Calculated properties

HSE06 on r2SCAN geometries gives an O atom (bonded to 1 In and 2 Zn; 2.95 Å from the defect) at an O vacancy holding one H (charge +1; as H on metal; the missing O was bonded to 1 In and 3 Zn; nearest metals Zn at 2.0 Å, Zn at 2.1 Å, In at 2.4 Å, Zn at 2.8 Å and Zn at 3.4 Å) in amorphous indium-zinc oxide (1:3 In:Zn) (remark: such values missed their lab check; a learned potential made the glass; the sign means little, as η is near 1) a ¹⁷O quadrupole coupling C_Q (eQV_zz/h) of -3.95 MHz.
HSE06 on r2SCAN geometries gives an O atom (bonded to 2 In and 1 Ga; 2.60 Å from the defect) at an O vacancy with one H 3.3 Å away (charge -1; as H on metal; the missing O was bonded to 3 In and 1 Zn; the metals nearest to the vacant site are In at 1.7 Å, In at 2.1 Å, In at 2.5 Å, In at 2.7 Å and Zn at 3.7 Å) in amorphous 3:1:2 indium-gallium-zinc oxide (remark: such values missed their lab check; a learned potential made the glass; it may ionize in a larger cell; metals trap two of the electrons, and in HSE06 such forms are almost never as stable as charge +1) a ¹⁷O quadrupole coupling C_Q (eQV_zz/h) of 5.29 MHz.
HSE06 on r2SCAN geometries predicts that an O atom (bonded to 2 In and 1 Ga; 3.93 Å from the defect) at interstitial H (charge -1; as a hydroxyl; nearest metals Zn at 2.3 Å, In at 2.5 Å, Zn at 2.6 Å, In at 2.8 Å and In at 2.8 Å) in amorphous 2:1:3 indium-gallium-zinc oxide (remark: such values missed their lab check; a learned potential made the glass; it may ionize in a larger cell; metals trap two of the electrons, and in HSE06 such forms are almost never as stable as charge +1) has a ¹⁷O quadrupole coupling C_Q (eQV_zz/h) of 4.28 MHz.
HSE06 on r2SCAN geometries predicts that an O atom (bonded to 1 Ga and 2 Zn; 2.28 Å from the defect) at interstitial H (charge -1; as a hydroxyl; nearest metals Ga at 2.4 Å, Ga at 2.5 Å, Ga at 2.5 Å, Ga at 2.7 Å and Ga at 2.9 Å) in amorphous Ga-Zn oxide (Ga:Zn = 5:1) (remark: such values missed their lab check; a learned potential made the glass; metals trap two of the electrons; includes a lasting rearrangement of the glass) has a ¹⁷O quadrupole coupling C_Q (eQV_zz/h) of 4.23 MHz.
r2SCAN meta-GGA gives an O atom (bonded to 3 Ga; 2.92 Å from the defect) at interstitial H (charge +1; as a hydroxyl; nearest metals Ga at 2.4 Å, Ga at 2.4 Å, Ga at 2.6 Å, Ga at 2.7 Å and Ga at 3.4 Å) in a-Ga$_2$O$_3$ (remark: such values missed their lab check; a learned potential made the glass) a ¹⁷O quadrupole coupling C_Q (eQV_zz/h) of 5.58 MHz and an asymmetry parameter of the nuclear quadrupole interaction of 0.52.
r2SCAN meta-GGA gives an O atom (bonded to 2 In and 1 Ga; 2.77 Å from the defect) at an O vacancy (charge 0; the missing O was bonded to 2 In and 2 Ga; nearest metals Ga at 1.3 Å, In at 1.9 Å, In at 2.2 Å, Ga at 2.6 Å and Ga at 3.6 Å) in amorphous indium-gallium oxide (1:1 In:Ga) (remark: such values missed their lab check; a learned potential made the glass) a ¹⁷O quadrupole coupling C_Q (eQV_zz/h) of 4.14 MHz and an asymmetry parameter of the nuclear quadrupole interaction of 0.28.
r2SCAN meta-GGA gives an O atom (bonded to 4 In; 3.74 Å from the defect) at an O vacancy with one H 2.7 Å away (charge -1; as H on metal; the missing O was bonded to 4 In; the metals nearest to the vacant site are In at 1.9 Å, In at 2.3 Å, In at 2.6 Å, In at 2.7 Å and In at 2.8 Å) in amorphous 3:1:1 indium-gallium-zinc oxide (remark: such values missed their lab check; a learned potential made the glass; it may ionize in a larger cell; metals trap two of the electrons, and in HSE06 such forms are almost never as stable as charge +1) a ¹⁷O quadrupole coupling C_Q (eQV_zz/h) of -2.23 MHz and an asymmetry parameter of the nuclear quadrupole interaction of 0.67.
r2SCAN meta-GGA gives an O atom (bonded to 3 Ga; to 3 Ga and 1 Zn without the defect; 2.56 Å from the defect) at an O vacancy holding one H (charge -1; as H on metal; the missing O was bonded to 1 In, 1 Ga and 1 Zn; nearest metals Ga at 1.7 Å, In at 2.0 Å, Zn at 2.2 Å, Ga at 3.2 Å and Ga at 3.7 Å) in amorphous In-Ga-Zn oxide (In:Ga:Zn = 1:4:1) (remark: such values missed their lab check; a learned potential made the glass; metals trap two of the electrons, and in HSE06 such forms are almost never as stable as charge +1) a ¹⁷O quadrupole coupling C_Q (eQV_zz/h) of 4.22 MHz and an asymmetry parameter of the nuclear quadrupole interaction of 0.72.